Task: estimate the BEEF-vdW result for a neutral Fe vacancy in Sc2FeAu (space group P4/mmm) (32-atom cell, from the pure elements) (remark: doubtful: it includes the strain energy of another functional's geometry).
Answer: E$_f$ 0.74 eV

Q: What does PBEsol give for Cu at a substitutional site in hexagonal close-packed titanium (sublattice concentration 1/36)?
A: The mean density of states in a window of roughly ±0.4 eV centred on E$_F$ is 1.260 states/eV per atom.

Q: What does OFR2 give for HfTiMo2N4 (space group C2/m)?
A: The computed electronic band gap is 0.00 eV.

Q: What does PBEsol give for a Cu-for-Mg substitution (site 3 of 3) in Ca$_2$Mg$_9$La (space group No. 12) (sublattice concentration 1/27)?
A: The substitution energy is 0.24 eV.

Task: estimate the HSE06 result for La6NSe3S2 (space group C2/m).
Answer: mean density of states in a window of roughly ±0.4 eV centred on E$_F$ 0.325 states/eV per atom

Task: estimate the RS-DDH result for ScGa$_3$Al$_2$N$_6$ (space group No. 3).
Answer: median of the energy distribution of optical transitions 8.551 eV

Task: estimate the HSE06 result for Ag4Cu4Ti2SeS7 (space group Cm) (far pair).
Answer: computed maximum bandgap in the neighbourhood of the Fermi energy 2.456 eV, computed highest occupied to lowest unoccupied eigenvalue gap 2.456 eV and pair interaction energy (negative = attractive) -0.005 eV

Q: What does HSE06 give for a neutral Se-site vacancy (site 1 of 3) in Pb$_7$S$_2$Se$_5$ (space group No. 12) (periodic cell with 42 atoms)?
A: The computed maximum bandgap in the neighbourhood of the Fermi energy is 0.537 eV and the computed highest occupied to lowest unoccupied eigenvalue gap is 0.537 eV.

Q: What does r²SCAN give for a Gd-for-La substitution (8-fold site) in La$_5$CuBi$_3$ (space group No. 193) (sublattice concentration 1/20) (remark: doubtful: the cells may be in different spin or electronic states, so their differences needn't come from the stated change)?
A: The mean density of states in a window of roughly ±0.4 eV centred on E$_F$ is 0.800 states/eV per atom and the total spin magnetic moment of the cell is 20.23 μB.

Q: What does PBEsol give for Mg2ZnGa9 (space group P4/mmm)?
A: The mean density of states in a window of roughly ±0.4 eV centred on E$_F$ is 0.357 states/eV per atom.

Task: estimate the HSE06 result for a (110)-oriented surface of Pt$_3$Zn$_2$ (space group No. 123) (film thickness 4.0 Å) (remark: doubtful: it includes the strain energy of another functional's geometry).
Answer: specific surface energy 1.75 J/m2

Q: What does PBEsol give for KTlSe$_2$ (space group No. 140)?
A: The cell volume per atom is 28.4 Å³ per atom.